Computed values

crystal	space group	case	theory	magnetic moment [Bohr magnetons per atom]
intermetallic Fe4CoPt2Ni	Cm	-2.25% isotropic strain within the (001) plane	DFT-r2SCAN	1.84